Computed values

Zn₃P₂O₈ [C2/c] | HSE06@PBE | computed minimum direct band gap: 5.303 eV